Calculated properties

Within DFT-PBEsol, Na4Ni3Pd3 (Cm) is found to have an average distance d_avg from Pd to the 4 nearest atoms of 2.480 Å and an average distance d_avg from Ni to the 4 nearest atoms of 2.394 Å.
PdPt3Ag2S6 (#12) was studied in DFT-HSE06, where its average distance d_avg from Pd to the 4 nearest atoms equals 2.326 Å and its average distance d_avg from Pt to the 4 nearest atoms equals 2.347 Å.